RPBE against the same mixture relaxed again run on Zr6La7SrN14 (No. 148), compare: mixture finished: energy in RPBE above the mixture of its competing phases = 44 meV per atom
RPBE against the same mixture relaxed again run on Al13O20 (No. 12), compare: mixture finished: energy in RPBE above the mixture of its competing phases = 21 meV per atom
RPBE against the same mixture relaxed again run on BaTi4O3N3 (I4/mmm), compare: mixture finished: energy in RPBE above the mixture of its competing phases = 54 meV per atom
RPBE against the same mixture relaxed again run on Cs11Sb3O13 (No. 1), compare: mixture finished: energy in RPBE above the mixture of its competing phases = 13 meV per atom
RPBE against the same mixture relaxed again run on Ni4YCa (No. 216), compare: mixture finished: energy in RPBE above the mixture of its competing phases = 28 meV per atom
RPBE against the same mixture relaxed again run on tetragonal YC2, compare: mixture finished: energy in RPBE above the mixture of its competing phases = 65 meV per atom
RPBE against the same mixture relaxed again run on Al3Ti5N3 (No. 156), compare: mixture finished: energy in RPBE above the mixture of its competing phases = 50 meV per atom